1. α-cristobalite SiO2(101) with 4.9 Q³ silanols/nm², C atom (in a molecule with no bond to the surface; bonded to H, C and N; one of 2 alike) of intact adsorbed imidazole, adsorption density 0.61 nm⁻²: PBEsol ΔSCF on r2SCAN+rVV10 geometries (remark: not checked against measurements) core-level C 1s binding-energy shift (relative to C bonded to H, C and N in gaseous imidazole, a mean over 2 such atoms) -0.32 eV
2. bare tungsten (110) substrate, band of the skeletal bend at C bonded to two C, N and two W (mixed with the skeletal bend at CH bonded to two C and two W; skeletal bend at CH bonded to two C and W; the highest in wavenumber of 3 such; one mode per cell) at the reacting site after the step aniline → NHPh* + H* (aniline dissociates at a bond to H), cell covering 1.1 square nanometres: r2SCAN+rVV10 (remark: the product may have lower forms) assigned motion's contribution to the vibrational band 22 %
3. (111)-oriented TiN with one NH on every N site of the next growth layer, Xe atom (no bond to the surface) of reacted XeF2 (split into Xe (with no bond to the surface) and 2 × F (on Ti)), adsorption density 1.08 nm⁻²: PBEsol ΔSCF on r2SCAN+rVV10 geometries (remark: not checked against measurements; an idealized termination; other products may be lower; the hole is probably overscreened in this small cell) work-function-corrected Xe 3d5/2 binding energy shift vs. Xe with 2 bonded F neighbours in XeF2 vapour (Φ of the adsorbate-free surface added) -5.28 eV
4. bare monoclinic-phase ZrO2(-111), reaction Ti(NMe2)4 → Ti(NMe2)3* + NMe2* (dissociative adsorption), calculated in a cell of 1.33 square nanometers: r2SCAN+rVV10 (remark: so low a frequency is only rough) lower limit of the transition-state imaginary vibrational frequency 36 cm⁻¹
5. single layer of SnS-type SnSiSeTe with Si and Te in the upper sublayer and Sn and Se in the lower sublayer, lowest-energy 3×1 search result, polar form's cell, space group P1: r2SCAN+rVV10 (remark: not checked against measurements; the gap closes away from the polar form, so it's sensitive to the k-mesh; only roughly relaxed, and may have returned to the polar or another known form) energy relative to the polar phase 15.00 meV per 4-atom cell
6. amorphous InGaO_x (In/Ga = 2/1), In atom (bonded to 5 O at 2.03 to 2.23 Å), pristine structure from quench run 5: HSE06 on r2SCAN geometries (remark: such values missed their lab check, which had only other elements; a learned potential made the glass; the sign means little, as η is near 1) ¹¹⁵In C_Q 55 MHz
7. wurtzite OZn (space group P6_3mc, no. 186), (Ag_Zn + N_O) complex, charge +2, spin 1, about Cs symmetry, nucleus: Ag with 1 N at 2.13 Å and 2 O at 2.25 Å, part of the defect, 2.13 Å from the atom with the most spin: DD-PBE0 on HSE06 geometries (remark: transition-metal guests' couplings missed their lab check; the orbital term is left out, and may be large) isotropic hyperfine coupling constant of ¹⁰⁷Ag -52.1 MHz, axial component b of the ¹⁰⁷Ag hyperfine tensor (A∥ = A_iso + 2b) -5.95 MHz
8. elementary step *PH → *H + *P on the Co/Si-terminated (110) surface of CoSi2: rev-vdW-DF2 (remark: this method missed its lab check) intrinsic activation energy of the surface step, from the adsorbed reactant 0.24 eV